Calculated properties

1. CuPdO2 (Pmmm): HSE06 calculated direct band gap 1.28 eV, density ρ 7.18 g/cm^3, formation energy ΔE$_{cp}$ relative to the most competing phases 59 meV atom⁻¹